* N_O in a-InGaZnO₄, at an O site originally bonded to Ga at 1.92 Å, Zn at 2.00 Å, Ga at 2.11 Å, In at 2.25 Å: HISS (remark: a learned potential made the glass; not checked against measurements, and a related check on crystals missed; one site in one model) (+1/−1) charge transition level below the CBM 1.42 eV, (+1/−1) charge transition level above the VBM 1.89 eV